Compound  Symmetry  Case  Method  Remark  γ_surf [J m-2]
Bi₂PaCa(10-17)  R-3m, No. 166  -  r²SCAN  -  0.8
Lu2Co3Ga  P63/mmc  (10-10) surface  r²SCAN  -  1.7
In₂PdI₈(111)  C2/m, No. 12  -  r2SCAN+rVV10  -  0.2
GeAs(001)  C2/m, No. 12  -  r²SCAN  -  0.0
LaSi2  P6/mmm  (11-22) surface  r²SCAN  -  0.8
FeMgGe₂(110)  Pbam, No. 55  -  r²SCAN  -  0.7
In33Bi31O  Pm  (001) surface  r2SCAN+rVV10  -  0.3
MoSnO₄(201)  P2₁3, No. 198  -  r²SCAN  -  0.2
SnThTe₃(103)  Pnma, No. 62  -  r2SCAN+rVV10  perhaps lowered by a distortion  0.2
InBeSiN₃(010)  Cc, No. 9  -  r²SCAN  -  1.8
GaIn₃Pd₃Rh(201)  P4/nmm, No. 129  -  r²SCAN  -  1.0
TbNiSiH2  P63/mmc  (10-12) surface, no spin  r²SCAN  -  1.4
TiNiB2  Cmcm  (111) surface, no spin  r²SCAN  -  2.9
Ta₂TiO₃(100)  P4/mmm, No. 123  -  r²SCAN  -  1.7
AlAgY₂O₅(21-30)  P-6m2, No. 187  -  r²SCAN  -  1.0
OsSi₂P₄(001)  Pc, No. 7  -  r²SCAN  may be polar  1.5
Hg₃AgPd₄(201)  P4/mmm, No. 123  -  r²SCAN  -  1.0
Cu₃AgI₄(331)  P-43m, No. 215  -  r²SCAN  -  0.1
Al₄ScRbCTeSe₅(10-1)  Cm, No. 8  -  r2SCAN+rVV10  -  0.7
Gd2Pd2O7  Fd-3m  (331) surface  r²SCAN  may be polar  1.6
Al₂CuNaTe₄(101)  I-4, No. 82  -  r2SCAN+rVV10  -  0.4
CdLa₂BaSe₅(112)  I4/mcm, No. 140  -  r2SCAN+rVV10  perhaps lowered by a distortion  0.8
Ti6ON  P-31c  (10-10) surface  r²SCAN  -  2.1
Ru2ZnSn  Fm-3m  (110) surface  PBEsol  -  1.8